First-principles data

oxygen vacancy in amorphous InGaZnO4, S4 (168-atom structural model) by HISS (remark: a learned potential made the glass; not checked against measurements) -> (+2/0) charge transition level below the conduction band minimum, between the most stable site of each charge state 0.00 eV